GaAlSSe₂ (Cc, #9) by LAK => volume 25.1 Å³/atom
InCu₂Ba (R3̄m, #166), Sn_In defect, 1 of 8 replaced by HSE => substitution energy -0.48 eV
ordered W₀.₅Mo₀.₅S₁.₅Se₀.₅ (Pmc2₁, #26), freestanding sheet, 3 monolayers by r²SCAN+D3(BJ)-ATM (remark: doubtful) => electron affinity 5.03 eV
Pt₇ZrGe₂(100) surface (I4/mmm, #139), t_film = 6.0 Å by HSE => work function 4.93 eV
ordered LaAgSi₀.₅Sn₀.₅(112̄0) surface (P3m1, #156), t_film = 9.3 Å by HSE (remark: doubtful) => density of states within about 0.2 eV of the Fermi level 0.250 states/eV per atom
Y₄SiSe₃(100) surface (I4/mmm, #139), t_film = 5.7 Å by GGA-PBEsol => work function 3.22 eV
ordered Ba₀.₅Ca₀.₅GaSi (P6₃/mmc, #194), Si_Ga⁰ defect, 36-atom supercell, referenced to the pure elements by PET-OMat-S (machine-learned potential) => formation energy 0.37 eV
CuGeAsSe(112̄0) surface (R3m, #160), t_film = 3.9 Å by BEEF-vdW => ionization energy 5.40 eV
Al₅Ni₄Co(100) surface (C2/m, #12), t_film = 11.7 Å by HSEsol (remark: doubtful: it includes the strain energy of another functional's geometry) => surface energy 2.20 J/m2
Nb₃Ti₅N₈ (P1̄, #2), Mo_Nb defect (site 1 of 2), 1 of 6 replaced by AM05 => density of states within about 0.4 eV of the Fermi level 0.431 states/eV per atom
VTaB₄(112̄0) surface (P6/mmm, #191), t_film = 7.6 Å by PET-OMat-S (machine-learned potential) => surface energy 2.87 J/m2
ferruccite (NaBF4) (Cmcm), (100) surface, 3.4 Å film by DFT-LDA (remark: doubtful: it includes the strain energy of another functional's geometry) => surface energy 0.22 J/m2
Ga₂CuTe₄ (I4̄2m, #121), Hᵢ⁰ defect, 35-atom supercell, referenced to the pure elements by HSE (remark: doubtful: it includes the strain energy of another functional's geometry) => formation energy 0.26 eV
Rb4K2Fe2O5 (Cm) by r²SCAN => lattice constant a 6.980 Å, lattice constant b 11.57 Å, lattice constant c 6.895 Å
AgYS₂ (P3m1, #156), S_Ag⁰ defect, 36-atom supercell, referenced to the pure elements by GGA-PBEsol (remark: doubtful: a label or description may not fit the structure that was computed) => formation energy 1.42 eV
WTa (P4/nmm, #129), Sc_Ta defect, 1 of 16 replaced by HSE => density of states within about 0.4 eV of the Fermi level 0.627 states/eV per atom
TaScO₄(100) surface (Pmn2₁, #31), t_film = 7.8 Å by HSE => surface energy 0.55 J/m2
ordered CdS₀.₂₅Se₀.₇₅ (Pm, #6), Cdᵢ⁰ defect, cell size N_atoms = 32 by HSE => theoretical widest gap near the Fermi level 0.732 eV, theoretical gap between filled and empty levels 0.105 eV, net spin moment of the cell 0.000 μB, largest spin moment on one atom 0.000 μB
KIO₂F₂(100) surface (Pca2₁, #29), t_film = 4.1 Å by GGA-PBEsol => electron affinity 2.93 eV
Cu3Zn (P63/mmc) by PET-MAD-S 1.6 (machine-learned potential) => formation energy -0.09 eV/atom; vs experiment: Cu3Zn (phase not stated): formation enthalpy = -30.1 kJ/mol, or -0.0781 eV/atom (298 K)
AlIn₂Sc₃N₆ (P2/m, #10), Vac_N⁰ defect (next to 2 In and 4 Sc), cell size N_atoms = 24 by r²SCAN => theoretical widest gap near the Fermi level 0.389 eV, theoretical gap between filled and empty levels 0.000 eV
Au₂K₂Cs(100) surface (Cmc2₁, #36), t_film = 5.1 Å by r²SCAN => density of states within about 0.2 eV of the Fermi level 0.621 states/eV per atom
SnAg₆Au₅ (Immm, #71), Vac_Au⁰ defect (site 2 of 3), 36-atom supercell, referenced to the pure elements by r²SCAN+SOC (remark: doubtful: it includes the strain energy of another functional's geometry) => formation energy 0.88 eV
ordered Sc₀.₄Al₀.₆N (Imm2, #44), C_N defect (next to 4 Al), 1 of 25 replaced by r²SCAN => net spin moment of the cell 1 μB, largest spin moment on one atom 0.445 μB